Computed values

| crystal | space group | system | theory | E_f(V_O) at E_F = E_VBM + E_g/2 in the O-poor limit [eV] |
|---|---|---|---|---|
| rhombohedral Ta2W2O11 | R-3m | oxygen vacancy | the study of a defect (r2SCAN+rVV10, against HSE06's band edges) | 1.02 |
| rhombohedral Sc3RhO6 | R-3 | oxygen vacancy | the study of a defect (r2SCAN, against HSE06's band edges) | 2.95 |
| CF-type monocalcium aluminate | - | oxygen vacancy | the study of a defect (r2SCAN, against HSE06's band edges) | 0.65 |
| orthorhombic AlTaO4 (aluminium tantalate) | Pbcn | oxygen vacancy | the study of a defect (r2SCAN, against HSE06's band edges) | -0.32 |
| monoclinic LuTaO4 (lutetium tantalate) | P2/c | oxygen vacancy | the study of a defect (r2SCAN, against HSE06's band edges) | -0.18 |
| monoclinic Sm3SbO3 | C2/m | oxygen vacancy | the study of a defect (r2SCAN, against HSE06's band edges) | 0.97 |
| Lu3Al5O12 | Ia-3d | O vacancy | the study of a defect (r2SCAN, against HSE06's band edges) | 0.55 |